crystal, symmetry, case, method, remark, result
wurtzite GaN, P63mc, "Ca on Ga's site next to F on N's site, in its lowest form at each charge", HSE06 hybrid DFT, not checked against measurements, "change in formation energy at a hydrostatic volume change of -1.5% (charge -1, Fermi level at the valence band top) 269 meV; change in formation energy at -2% biaxial strain in the (001) plane (charge -1, Fermi level at the valence band top) 242 meV; change in formation energy at -1% strain under uniaxial stress along [100] in the most favourable orientation (charge -1, Fermi level at the valence band top) -30 meV; change in formation energy at +1% strain under uniaxial stress along [100] in the most favourable orientation (charge -1, Fermi level at the valence band top) -130 meV"
m-HfO₂, -, "Ni at an interstitial site, lowest-energy configuration for each charge state", HSE06 hybrid DFT, not checked against measurements, change in formation energy at a hydrostatic volume change of -1.5% (charge 0) 96 meV; change in formation energy at a hydrostatic volume change of +1.5% (charge 0) -90 meV; change in formation energy at -2% biaxial strain in the (001) plane (charge 0) 263 meV; change in formation energy at +2% biaxial strain in the (001) plane (charge 0) -220 meV; change in formation energy at -1% strain under uniaxial stress along [100] (charge 0) 14 meV; change in formation energy at +1% strain under uniaxial stress along [100] (charge 0) -12 meV
Si, -, "defect pair of substitutional Bi and N at an interstitial site, lowest-energy configuration for each charge state", HSE06 hybrid DFT, -, "change in formation energy at a hydrostatic volume change of -1.5% (charge +1, Fermi level at the valence band top) 204 meV; change in formation energy at a hydrostatic volume change of +1.5% (charge +1, Fermi level at the valence band top) -199 meV; change in formation energy at -2% biaxial strain in the (001) plane in the most favourable orientation (charge +1, Fermi level at the valence band top) 102 meV; change in formation energy at +2% biaxial strain in the (001) plane in the most favourable orientation (charge +1, Fermi level at the valence band top) -316 meV; change in formation energy at -1% strain under uniaxial stress along [110] in the most favourable orientation (charge +1, Fermi level at the valence band top) 34 meV; change in formation energy at +1% strain under uniaxial stress along [110] in the most favourable orientation (charge +1, Fermi level at the valence band top) -94 meV"
diamond-cubic Ge, Fd-3m, "Si on Ge's site next to interstitial F, in its lowest form at each charge", HSE06 hybrid DFT, -, "change in formation energy at a hydrostatic volume change of -1.5% (charge +1, Fermi level at the valence band top) 104 meV; change in formation energy at a hydrostatic volume change of +1.5% (charge +1, Fermi level at the valence band top) -100 meV; change in formation energy at -2% biaxial strain in the (001) plane in the most favourable orientation (charge +1, Fermi level at the valence band top) 275 meV; change in formation energy at +2% biaxial strain in the (001) plane in the most favourable orientation (charge +1, Fermi level at the valence band top) 0 meV; change in formation energy at -1% strain under uniaxial stress along [110] in the most favourable orientation (charge +1, Fermi level at the valence band top) 71 meV; change in formation energy at +1% strain under uniaxial stress along [110] in the most favourable orientation (charge +1, Fermi level at the valence band top) -41 meV"